We ran r²SCAN+rVV10 on the band of the Al-O stretch of OH bonded to Al and Hf (mixed with the Hf-O stretch of OH bonded to Al and Hf; Hf-O stretch of OH bonded to Hf and Si; one mode per cell) at the reacting site after the step Hf-O-H* + AlMe3 → Hf-O-AlMe2* + CH4 (earlier: HfCl4 binds at O-H and loses Cl as HCl, then H2O replaces the grafted group's Cl with OH, releasing HCl (three times)) on hydroxylated (101) face of α-cristobalite SiO₂ with 4.9 OH nm⁻² present as single silanols (1.6 nm² cell) (remark: the product may have lower forms; less sure, as it couples to atoms that were held) and found that its participation of the named motion in the band is 44 %.

We ran r²SCAN on a H–Fe defect pair (Hᵢ–Fe_Ga) in wurtzite GaN (net spin 5 μB at charge +1 and 4 μB at charge 0, in a metastable form at charge +1) (remark: such energies were too low in their lab check) and found that its E_em for electron capture at q = +1 (vertical, if radiative) is 0.41 eV, its vertical defect-to-conduction-band transition energy, initial charge 0 is 2.21 eV, its photon energy of vertical emission on hole capture at charge 0, if radiative is 0.15 eV and its vertical absorption energy for exciting a valence band electron to the defect at charge +1 is 1.96 eV.

When an adsorbed layer of NO on Al-terminated Ni₂Al₃(10-11) (1.21 nm² cell) is calculated with rev-vdW-DF2 (remark: not checked against measurements; the surface itself rearranges), the coverage-averaged adsorption energy at 9.9/nm², per adsorbate, negative when stable is -3.42 eV and the coverage-averaged adsorption energy at 10.8/nm², per adsorbate, negative when stable is -3.21 eV.

We ran a mean-field microkinetic model on optB88-vdW//rev-vdW-DF2 (worse than guessing on published processes) on thermal ALD of Ni on Ni(111) from Ni(iPr-dad)2, then H2O (doses: 10 Pa for 2 s then 100 Pa for 10 s, with 5 s purges, iPr-dad: 1,4-diisopropyl-1,4-diazabutadiene) (remark: this model missed its lab check; the model has no sink for the precursor's carbon, so any that stays limits growth; no sign that the precursor is stable) and found that its upper edge of the ALD window within the scanned range of 50 to 400 °C is 400 °C.

When InAs (F-43m) (in biaxial tension in (110), equal strains in the plane, free along its normal) is calculated with RPBE, the mean in-plane true stress σ_∥ (biaxial ε = 12%) is 6.77 GPa, the mean in-plane true stress σ_∥ (biaxial ε = 14%) is 7.10 GPa, the mean in-plane true stress σ_∥ (biaxial ε = 16%) is 7.22 GPa, the mean in-plane true stress σ_∥ (biaxial ε = 18%) is 7.20 GPa and the mean in-plane true stress σ_∥ (biaxial ε = 20%) is 7.04 GPa.

When a loss peak (mostly the rock of CH3 bonded to N) in the infrared difference spectrum (after less before, reacting groups only, field normal to the surface, 20 cm-1 line width) of the step NMe2* → NMe* + CH3* (earlier: NMe2 is adsorbed alone) on bare Ru(0001) surface (1.0 nm² cell) is calculated with r²SCAN+rVV10 (remark: such values missed their lab check in r2SCAN+rVV10; the product may have lower forms), the harmonic vibrational frequency is 1208 cm⁻¹.

We ran r²SCAN+rVV10 on the band of the bend of OH bonded to Ga (one mode per cell) at the reacting site after the step O-SiH2(NEt2)* + H2O → O-SiH2(OH)* + HNEt2 (earlier: SiH2(NEt2)2 binds at O-H and loses NEt2 as HNEt2) on amorphous InGaZnO4 with 6.9 OH per nm² (1.2 nm² cell) (remark: one small patch, and a learned potential made the glass; the product may have lower forms) and found that its participation of the named motion in the band is 80 %.

We ran r²SCAN on r²SCAN+rVV10 geometries on a C atom (in C5H5; bonded to H and 2 C, and to Ge of the surface) of the adsorbed product of the step MgCp2 → Mg(C5H5)* + C5H5* on p(2×2) asymmetric-dimer reconstruction of clean Ge(100) (coverage 0.78 per nm²) (remark: the product may have lower forms) and found that its C Bader charge (ground state) is -0.24 e, its net Bader charge of the core-ionized carbon atom, core-hole charge included is -1.25 e and its change in adsorbate Bader electron population from the ground state to the core-hole state (overestimates electron transfer) is 0.46.